Computed values

| Crystal | Space group | Functional | Energy of mixing from HfTiO4 and HfSnO4 in the C2/m structure [meV/atom] |
|---|---|---|---|
| monoclinic Hf2TiSnO8 (hafnium titanium tin oxide) | Cm | PBEsol | 11.65 |